Simulation summary

wurtzite cadmium selenide [P6₃mc, hexagonal], Ag substituting for Cd
functional: r²SCAN+rVV10
minimum Ag–Se interatomic distance in charge state 0: 2.59 Å
Ag off-site displacement, q = 0: 0.02 Å

Y–Ti co-doped polar o-phase Hf₀.₅Zr₀.₅O₂ (Pca2_1) with Y on 6.25% and Ti on 3.12% of cation sites, compensated by vacancies on 1.56% of O sites, stress-free, one quasi-random Zr15Hf14Y2TiO63 cell
functional: DFT (r2SCAN)
mean static dielectric constant at fixed strain: 25.3
κ along the long axis a (static, fixed strain): 21.0
static dielectric tensor component ε22 at constant strain: 25.9
κ along the polar axis c (static, fixed strain): 29.0

dissociative electron attachment to gas-phase AsBr producing As⁻ and Br
functional: CCSD(T)//ωB97X-D3(BJ)
remark: not checked against measurements
Eth (thermochemical, 0 K): 1.74 eV

Ru₂Si [Pnma, orthorhombic], native Ru interstitial
functional: PBEsol + transition-state theory with r²SCAN vibrations
remark: the same calculation in r2SCAN missed its lab check on diffusion in compounds; its lowest form is Ru on Si's site plus Si interstitial; a lower path may exist
lg D of the migrating defect in the [100] direction (a axis), D in cm² s⁻¹, 300 °C: -13.7

amorphous InGaZnO4, Zn atom (bonded to 4 O; 3.80 Å from the defect) at an O vacancy (charge 0; the missing O was bonded to 2 Ga and 1 Zn; nearest metals Ga at 1.6 Å, Ga at 1.6 Å, Zn at 2.0 Å, Zn at 3.8 Å and In at 3.8 Å)
functional: LAK on r²SCAN geometries
remark: such values missed their lab check; a learned potential made the glass
⁶⁷Zn quadrupole coupling C_Q (eQV_zz/h): -24.5 MHz

gaseous TaF5, name: tantalum pentafluoride
functional: B2GP-PLYP-D3(BJ)//ωB97X-D3(BJ)
remark: not checked against measurements
IE_v: 15.41 eV
adiabatic ionization energy (AIE): 13.38 eV
vertical first electron affinity: 0.27 eV
adiabatic electron affinity: 1.10 eV
anion vertical electron detachment energy (VEDE): 2.46 eV

gas-phase reaction HfCl3Br → HfCl3 + Br
functional: ωB97M-V//PBE0-D3(BJ)
remark: not checked against measurements
BDE_298: 424.6 kJ mol⁻¹
reaction free energy at 298 K and 1 bar: 385 kJ mol⁻¹
reaction free energy at 500 K and 1 bar: 358 kJ mol⁻¹
reaction free energy at 700 K and 1 bar: 331 kJ mol⁻¹

reaction Ru(EtCp)(dmpd)* → Ru(cyclo[C(CHCH3)CHCHCHCH])(dmpd)* + H* on Ru(0001) precovered with 5.0 H per nm², 1.59 nm² cell, dmpd: 2,4-dimethylpentadienyl
functional: r²SCAN+rVV10//rev-vdW-DF2
remark: the same calculation in rev-vdW-DF2 missed its lab check on clean surfaces' barriers; the search may have missed a lower arrangement of the layer; any barrier to entering the layer is left out
saddle-point energy with respect to the gaseous reactant: -1.53 eV

magnesium oxide, Ga substituting for Mg, charge +1, no free-carrier scattering
functional: r²SCAN + T-matrix and Boltzmann transport
remark: this method missed its lab check on dopants that give free carriers; the defect's scattering is probably a little low
phononic thermal conductivity at 300 K with 1 × 10¹⁷ defects per cubic centimeter: 53.8 W/mK
300 K lattice thermal conductivity at a defect density of 1E18 cm-3: 53.6 W/mK
phonon thermal conductivity at 300 K and a defect density of 1 × 10¹⁹ cm⁻³: 52.3 W/mK
κph (T = 300 K, N_def = 1 × 10²⁰ cm⁻³): 44.2 W/mK
κL at 300 K with 1 × 10²¹ defects/cm³: 25.0 W/mK

breaking of the silicon-silicon bond in Si(OH)₃-SiH₃ (a molecular model of silicon) by NH₃ under aqueous conditions, 3 further explicit waters, etchant at 1 mol/L, associative path
functional: LC-ωPBE-D3(BJ)/SMD//B3LYP-D4
remark: this method missed its lab check
ΔG of the reactant complex vs. separated reactants (25 °C): 13.3 kJ mol⁻¹
first transition-state free energy referenced to the reactants at infinite separation (silicon–nitrogen bond formation, 25 °C): 53.4 kJ mol⁻¹
Gibbs free energy of the first intermediate (adduct) relative to the separated reactants at 25 °C: 47.2 kJ mol⁻¹
G(TS2) − G(separated reactants) for the Si–Si bond-breaking step at 25 °C: 112.9 kJ mol⁻¹
ΔG of the second intermediate vs. separated reactants (bond broken, new group bound to the center, 25 °C): 92.1 kJ mol⁻¹
Gibbs free energy change at 25 °C from the isolated reactants to the third transition state (transfer of hydrogen): 90.9 kJ mol⁻¹

H-doped Σ3(110) twist grain boundary in bcc molybdenum, one solute atom per 0.84 nm²
functional: DFT (PBEsol)
remark: the same calculation in r2SCAN missed its lab check
solute trapping energy at the most stable trap site relative to an interstitial site in bulk Mo, negative if trapped: -0.59 eV

hydroxylated m-HfO₂(-111) slab with 2.3 singly coordinated and 2.3 bridge-bonded OH groups per nm² of surface, surface O atom (bonded to H and Hf, and to In of the adsorbate; 0.1 Å above the adsorbate-free surface's top heavy atom) beside intact adsorbed InMe3, coverage 0.76 per nm²
functional: PBEsol ΔSCF on r²SCAN+rVV10 geometries
remark: its lab check passed, but had no case like this
O 1s binding energy (referenced to the vacuum level of the adsorbate-free surface, calibrated to one measured line): 536.44 eV
EB(O 1s) − EB(substrate O 1s): 1.10 eV

an O vacancy with added 2 H near the interface of amorphous Al2O3 on amorphous InGaZnO4, 2.0 Å into the amorphous Al2O3 from interface 1
functional: HISS
remark: one site in one model; shallow levels aren't counted; the passivant doesn't stay bonded at the defect; includes a wider rearrangement of the stack; its depth differs with its charge
stable charge state at the a-InGaZnO₄ VBM: 4 e
thermodynamically stable charge state for EF at the a-InGaZnO₄ CBM: 2 e

gaseous InMeEt⁻, singlet, anion of: ethyl(methyl)indium
functional: ωB97X-D3(BJ)
stockholder (Hirshfeld) charge on In: -0.14 e
Hirshfeld charge of the methyl ligand: -0.42 e
Hirshfeld partial charge on the ethyl (Et) ligand: -0.45 e

the reaction CHNH2* → CHNH* + H* on Si-terminated C49-TiSi2(021) (axes a < c < b)
functional: RPBE//rev-vdW-DF2
remark: the surface itself rearranges
activation energy (Ea) relative to the adsorbed reactant state: 1.04 eV

zinc-blende AlAs [F-43m], interstitial Mg, charge +2, no free-carrier scattering
functional: PBEsol (partly with r²SCAN force constants) + T-matrix and Boltzmann transport
remark: the same calculation in r2SCAN missed its lab check on dopants that give free carriers; the defect's scattering is probably a little low
phononic thermal conductivity at 300 K with 1 × 10¹⁷ defects per cubic centimeter: 70.5 W/mK
300 K lattice thermal conductivity at a defect density of 1E18 cm-3: 69.7 W/mK
phonon thermal conductivity at 300 K and a defect density of 1 × 10¹⁹ cm⁻³: 63.8 W/mK
κph (T = 300 K, N_def = 1 × 10²⁰ cm⁻³): 42.2 W/mK
κL at 300 K with 1 × 10²¹ defects/cm³: 19.3 W/mK